DFT results

When the 121Sb Mössbauer spectrum of SbSeI [Pnma] is calculated with r2SCAN+rVV10, the δ(Sb) relative to InSb is -6.28 mm/s, the nuclear quadrupole coupling constant of antimony is 7.92 mm/s, the V$_{zz}$(Sb) is -18.1 ×10²¹ V/m² and the (V$_{xx}$ − V$_{yy}$)/V$_{zz}$ at the Sb site is 0.09.
When the 121Sb Mössbauer parameters of sudburyite (PdSb) [P6$_3$/mmc] is calculated with r2SCAN, the δ(Sb) relative to InSb is -0.74 mm/s, the nuclear quadrupole coupling constant of antimony is -2.26 mm/s, the V$_{zz}$(Sb) is 5.16 ×10²¹ V/m² and the (V$_{xx}$ − V$_{yy}$)/V$_{zz}$ at the Sb site is 0.00.
We ran r2SCAN+rVV10 on the 121Sb Mössbauer spectrum of AuSb [Cmcm] and found that its δ(Sb) relative to InSb is -2.42 mm/s, its nuclear quadrupole coupling constant of antimony is 3.86 mm/s, its V$_{zz}$(Sb) is -8.80 ×10²¹ V/m² and its (V$_{xx}$ − V$_{yy}$)/V$_{zz}$ at the Sb site is 0.64.
We ran r2SCAN+rVV10 on the 121Sb Mössbauer parameters of Ca$_6$CuSb$_2$ [P$\bar{6}$2m] and found that its δ(Sb) relative to InSb is 1.46 mm/s.
When the 121Sb Mössbauer parameters of La$_3$SiSb [Cmmm] is calculated with r2SCAN+rVV10, the δ(Sb) relative to InSb is 1.11 mm/s, the nuclear quadrupole coupling constant of antimony is 3.38 mm/s, the V$_{zz}$(Sb) is -7.70 ×10²¹ V/m² and the (V$_{xx}$ − V$_{yy}$)/V$_{zz}$ at the Sb site is 0.11.
When the 121Sb Mössbauer parameters of ZrPt$_9$Sb$_2$ [P4/mmm] is calculated with r2SCAN, the δ(Sb) relative to InSb is 0.34 mm/s, the nuclear quadrupole coupling constant of antimony is 0.79 mm/s, the V$_{zz}$(Sb) is -1.80 ×10²¹ V/m² and the (V$_{xx}$ − V$_{yy}$)/V$_{zz}$ at the Sb site is 0.00.
When the 121Sb Mössbauer parameters of Ca$_2$AcSbO$_6$ [Pc] is calculated with r2SCAN, the δ(Sb) relative to InSb is 8.19 mm/s, the nuclear quadrupole coupling constant of antimony is 0.78 mm/s, the V$_{zz}$(Sb) is -1.77 ×10²¹ V/m² and the (V$_{xx}$ − V$_{yy}$)/V$_{zz}$ at the Sb site is 0.77.
When the 121Sb Mössbauer parameters of Pt$_9$SnSb$_2$ [P2/m] is calculated with r2SCAN, the δ(Sb) relative to InSb is 0.24 mm/s, the nuclear quadrupole coupling constant of antimony is -1.68 mm/s, the V$_{zz}$(Sb) is 3.82 ×10²¹ V/m² and the (V$_{xx}$ − V$_{yy}$)/V$_{zz}$ at the Sb site is 0.85.
We ran r2SCAN on the 121Sb Mössbauer parameters of Sc$_3$Zr$_3$FeSb$_2$ [P$\bar{6}$2m] and found that its δ(Sb) relative to InSb is 2.14 mm/s, its nuclear quadrupole coupling constant of antimony is -0.17 mm/s, its V$_{zz}$(Sb) is 0.39 ×10²¹ V/m² and its (V$_{xx}$ − V$_{yy}$)/V$_{zz}$ at the Sb site is 0.00.
When the 121Sb Mössbauer parameters of Mg$_2$Pt$_3$Sb [R$\bar{3}$m] is calculated with r2SCAN, the δ(Sb) relative to InSb is 2.73 mm/s, the nuclear quadrupole coupling constant of antimony is 2.32 mm/s, the V$_{zz}$(Sb) is -5.29 ×10²¹ V/m² and the (V$_{xx}$ − V$_{yy}$)/V$_{zz}$ at the Sb site is 0.00.
When the 121Sb Mössbauer parameters of C$_{21}$H$_{30}$AuF$_6$Sb [R3] is calculated with r2SCAN+rVV10, the δ(Sb) relative to InSb is 9.93 mm/s, the nuclear quadrupole coupling constant of antimony is 0.10 mm/s, the V$_{zz}$(Sb) is -0.23 ×10²¹ V/m² and the (V$_{xx}$ − V$_{yy}$)/V$_{zz}$ at the Sb site is 0.00.
When the 121Sb Mössbauer parameters of InSbSe$_3$ [Pnma] is calculated with r2SCAN+rVV10, the δ(Sb) relative to InSb is -5.75 mm/s, the nuclear quadrupole coupling constant of antimony is 7.96 mm/s, the V$_{zz}$(Sb) is -18.1 ×10²¹ V/m² and the (V$_{xx}$ − V$_{yy}$)/V$_{zz}$ at the Sb site is 0.15.
We ran r2SCAN on the 121Sb Mössbauer spectrum of CuSbSe [P213] and found that its δ(Sb) relative to InSb is -3.37 mm/s, its nuclear quadrupole coupling constant of antimony is -10.38 mm/s, its V$_{zz}$(Sb) is 23.7 ×10²¹ V/m² and its (V$_{xx}$ − V$_{yy}$)/V$_{zz}$ at the Sb site is 0.00.
When the 121Sb Mössbauer parameters of AuSbO$_4$ [Cmmm] is calculated with r2SCAN+rVV10, the δ(Sb) relative to InSb is 7.46 mm/s, the nuclear quadrupole coupling constant of antimony is 7.12 mm/s, the V$_{zz}$(Sb) is 16.2 ×10²¹ V/m² and the (V$_{xx}$ − V$_{yy}$)/V$_{zz}$ at the Sb site is 0.99.
We ran r2SCAN on the 121Sb Mössbauer parameters of Eu$_2$FeSbO$_6$ [C2/m] and found that its δ(Sb) relative to InSb is 8.10 mm/s, its nuclear quadrupole coupling constant of antimony is -0.98 mm/s, its V$_{zz}$(Sb) is 2.24 ×10²¹ V/m² and its (V$_{xx}$ − V$_{yy}$)/V$_{zz}$ at the Sb site is 0.79.
We ran r2SCAN+rVV10 on the 121Sb Mössbauer parameters of Cs$_2$Rb$_3$CuSb$_2$ [R$\bar{3}$m] and found that its δ(Sb) relative to InSb is 1.14 mm/s, its nuclear quadrupole coupling constant of antimony is -0.70 mm/s, its V$_{zz}$(Sb) is 1.59 ×10²¹ V/m² and its (V$_{xx}$ − V$_{yy}$)/V$_{zz}$ at the Sb site is 0.00.
We ran r2SCAN on the 121Sb Mössbauer parameters of Ti$_4$AuSbN$_2$ [P$\bar{6}$m2] and found that its δ(Sb) relative to InSb is 0.06 mm/s, its nuclear quadrupole coupling constant of antimony is 9.86 mm/s, its V$_{zz}$(Sb) is -22.5 ×10²¹ V/m² and its (V$_{xx}$ − V$_{yy}$)/V$_{zz}$ at the Sb site is 0.00.
When the 121Sb Mössbauer parameters of CuSbTe$_3$ [P2$_1$/m] is calculated with r2SCAN+rVV10, the δ(Sb) relative to InSb is -5.14 mm/s, the nuclear quadrupole coupling constant of antimony is 5.11 mm/s, the V$_{zz}$(Sb) is -11.7 ×10²¹ V/m² and the (V$_{xx}$ − V$_{yy}$)/V$_{zz}$ at the Sb site is 0.50.
We ran r2SCAN on the 121Sb Mössbauer parameters of BaNiPdSb$_2$ [I$\bar{4}$m2] and found that its δ(Sb) relative to InSb is 0.60 mm/s, its nuclear quadrupole coupling constant of antimony is -9.40 mm/s, its V$_{zz}$(Sb) is 21.4 ×10²¹ V/m² and its (V$_{xx}$ − V$_{yy}$)/V$_{zz}$ at the Sb site is 0.15.
We ran r2SCAN+rVV10 on the 121Sb Mössbauer spectrum of CuSb2 [P-3m1] and found that its δ(Sb) relative to InSb is -2.28 mm/s, its nuclear quadrupole coupling constant of antimony is -5.07 mm/s, its V$_{zz}$(Sb) is 11.6 ×10²¹ V/m² and its (V$_{xx}$ − V$_{yy}$)/V$_{zz}$ at the Sb site is 0.00.
When the 121Sb Mössbauer spectrum of Bi2SbSe3 [P-3m1] is calculated with r2SCAN+rVV10, the δ(Sb) relative to InSb is -2.85 mm/s, the nuclear quadrupole coupling constant of antimony is 2.81 mm/s, the V$_{zz}$(Sb) is -6.40 ×10²¹ V/m² and the (V$_{xx}$ − V$_{yy}$)/V$_{zz}$ at the Sb site is 0.00.
When the 121Sb Mössbauer parameters of Ce$_3$Sb$_2$N$_2$ [C2/m] is calculated with r2SCAN, the δ(Sb) relative to InSb is 0.23 mm/s, the nuclear quadrupole coupling constant of antimony is -7.23 mm/s, the V$_{zz}$(Sb) is 16.5 ×10²¹ V/m² and the (V$_{xx}$ − V$_{yy}$)/V$_{zz}$ at the Sb site is 0.14.
When the 121Sb Mössbauer parameters of Cs$_5$SbSe$_4$Cl$_2$ [Amm2] is calculated with r2SCAN+rVV10, the δ(Sb) relative to InSb is 1.86 mm/s, the nuclear quadrupole coupling constant of antimony is -1.36 mm/s, the V$_{zz}$(Sb) is 3.11 ×10²¹ V/m² and the (V$_{xx}$ − V$_{yy}$)/V$_{zz}$ at the Sb site is 0.62.
When the 121Sb Mössbauer parameters of KNaAgSb [P2$_1$/m] is calculated with r2SCAN+rVV10, the δ(Sb) relative to InSb is 1.04 mm/s, the nuclear quadrupole coupling constant of antimony is 3.72 mm/s, the V$_{zz}$(Sb) is -8.50 ×10²¹ V/m² and the (V$_{xx}$ − V$_{yy}$)/V$_{zz}$ at the Sb site is 0.83.
We ran r2SCAN+rVV10 on the 121Sb Mössbauer spectrum of Al2SbAs [I-42d] and found that its δ(Sb) relative to InSb is 1.56 mm/s, its nuclear quadrupole coupling constant of antimony is 0.51 mm/s, its V$_{zz}$(Sb) is -1.16 ×10²¹ V/m² and its (V$_{xx}$ − V$_{yy}$)/V$_{zz}$ at the Sb site is 0.00.
When the 121Sb Mössbauer parameters of Y$_6$SbS$_5$ [C2/m] is calculated with r2SCAN, the δ(Sb) relative to InSb is 1.78 mm/s and the nuclear quadrupole coupling constant of antimony is 0.20 mm/s.
When the 121Sb Mössbauer parameters of TaNb$_4$Sb$_4$ [I4/m] is calculated with r2SCAN, the δ(Sb) relative to InSb is 0.49 mm/s, the nuclear quadrupole coupling constant of antimony is 6.87 mm/s, the V$_{zz}$(Sb) is -15.7 ×10²¹ V/m² and the (V$_{xx}$ − V$_{yy}$)/V$_{zz}$ at the Sb site is 0.26.
When the 121Sb Mössbauer parameters of La$_4$Sb$_2$N [I4/mmm] is calculated with r2SCAN+rVV10, the δ(Sb) relative to InSb is 1.47 mm/s, the nuclear quadrupole coupling constant of antimony is 2.35 mm/s, the V$_{zz}$(Sb) is -5.36 ×10²¹ V/m² and the (V$_{xx}$ − V$_{yy}$)/V$_{zz}$ at the Sb site is 0.00.
When the 121Sb Mössbauer parameters of rhombohedral Sb$_2$Te$_3$ is calculated with r2SCAN+rVV10, the δ(Sb) relative to InSb is -6.12 mm/s, the nuclear quadrupole coupling constant of antimony is -0.43 mm/s, the V$_{zz}$(Sb) is 0.98 ×10²¹ V/m² and the (V$_{xx}$ − V$_{yy}$)/V$_{zz}$ at the Sb site is 0.00.
We ran r2SCAN+rVV10 on the 121Sb Mössbauer spectrum of AuSn4Sb2 [C2/m] and found that its δ(Sb) relative to InSb is -0.81 mm/s, its nuclear quadrupole coupling constant of antimony is -3.20 mm/s, its V$_{zz}$(Sb) is 7.31 ×10²¹ V/m² and its (V$_{xx}$ − V$_{yy}$)/V$_{zz}$ at the Sb site is 0.10.
When the 121Sb Mössbauer spectrum of FrCuSb2S4 [C2/c] is calculated with r2SCAN+rVV10, the δ(Sb) relative to InSb is -3.96 mm/s, the nuclear quadrupole coupling constant of antimony is 11.03 mm/s, the V$_{zz}$(Sb) is -25.2 ×10²¹ V/m² and the (V$_{xx}$ − V$_{yy}$)/V$_{zz}$ at the Sb site is 0.57.
When the 121Sb Mössbauer parameters of AgAu$_4$Sb [Cmmm] is calculated with r2SCAN, the δ(Sb) relative to InSb is -3.40 mm/s, the nuclear quadrupole coupling constant of antimony is -0.48 mm/s, the V$_{zz}$(Sb) is 1.09 ×10²¹ V/m² and the (V$_{xx}$ − V$_{yy}$)/V$_{zz}$ at the Sb site is 0.19.